PBEsol predicts that Ge substituting for Al at the Σ3 (111)[1$\bar{1}$0] symmetric tilt grain boundary in NiAl with the CsCl structure (1 solute atom per 0.57 nm²) (remark: not checked against measurements; the fracture surfaces are metastable) has a Rice-Wang change in the work of separation per solute atom (negative if embrittling) (solute left where the cleavage finds it) of -0.75 eV.
PBEsol gives the band of the O-H stretch of hydrogen-bonded OH bonded to two Hf (the highest in wavenumber of 3 such; one mode per cell) at the reacting site after the step O-H* + TaCl5 → O-TaCl4* + HCl on hydroxylated m-HfO$_2$($\bar{1}$11) with 2.3 terminal and 2.3 bridging OH groups per nm² (simulation cell of 1.3 nm²) (remark: not checked against measurements; the product may have lower forms; rough, from few k-points) an infrared intensity (per cell, summed over both in-plane directions) of 1700 km/mol.
HSE06 on r²SCAN geometries predicts that a Ga atom (bonded to 4 O; 3.16 Å from the defect) at an O vacancy (charge +2; the missing O was bonded to 1 In, 1 Ga and 1 Zn; nearest metals Zn at 2.2 Å, In at 2.4 Å, Ga at 2.7 Å, Ga at 3.2 Å and Ga at 3.8 Å) in amorphous In-Ga-Zn oxide (In:Ga:Zn = 1:4:1) (remark: such values missed their lab check; a learned potential made the glass) has a quadrupole coupling C_Q of ⁷¹Ga of 16.8 MHz.
r²SCAN gives a self-supporting film (orientation (110), thickness 2.94 nm) of MoSi$_2$ (moly disilicide) (space group I4/mmm, #139) (slab of 13 atomic layers, ordered N adlayer (5.6 atoms/nm²) on the top surface, 300 K, transport along [1$\bar{1}$$\bar{1}$], projected onto atomic spheres) a share of the ballistic conductance carried by surface states (over 75% of their weight within 5 Å of the surface) of 47 %.
RPBE on r²SCAN geometries gives B-site Sb in ZrB$_2$ (zirconium boride) (space group P6/mmm, #191) (rich limits from the elemental reference phases or the onset of spontaneous vacancy formation, neglecting secondary compound phases) (remark: not checked against measurements; may not be converged with the cell's size) a solution energy (Zr-rich, Sb from bulk Sb) of 5.97 eV and a solution energy (B-rich, Sb from bulk Sb) of 7.47 eV.
HISS + transition-state theory with a kT/h prefactor predicts that an O vacancy near the interface of orthorhombic HfO2(100) on amorphous SiO2 (1.8 Å into the orthorhombic HfO2 from interface 1, total charge +1, reaction: H in the O vacancy → the vacancy + H on a nearby anion) (remark: one path at one site in one model; not checked against measurements) has a log10 of the zero-point-corrected forward rate per second (at 125 °C) of -29.2, a log10 of the zero-point-corrected forward rate per second (at 400 °C) of -11.8, a log10 of the zero-point-corrected reverse rate per second (at 125 °C) of 9.6 and a log10 of the zero-point-corrected reverse rate per second (at 400 °C) of 11.2.
r²SCAN+rVV10 gives a single Mo adatom on the Al(111) surface alloy with 25 at.% Pd in the outermost layer (remark: this method missed its lab check on metal adatoms; the adatom is partly embedded, or the surface buckles under it; functionals disagree on its spin; the added element's arrangement is assumed) an adsorption energy from the free atom (negative if bound) of -3.116 eV.
HSE06 predicts that Hf-site W in HfZrO$_4$ (hafnium zirconate) (space group Pc, #7) (polar orthorhombic phase, Hf and Zr in alternate (001) planes, charge -2, spin 1, about C1 symmetry, nucleus: O with 1 Hf at 2.03 Å, 2 Zr at 2.08 to 2.81 Å and 1 W at 2.10 Å, 2.1 Å from the atom with the most spin) (remark: this charge is never the stable one) has a principal ¹⁷O hyperfine value (smallest in size) of -0.85 MHz, a principal ¹⁷O hyperfine value (middle in size) of 1.17 MHz, a principal ¹⁷O hyperfine value (largest in size) of 7.67 MHz and a core-polarization part of the isotropic ¹⁷O hyperfine coupling of 1.46 MHz.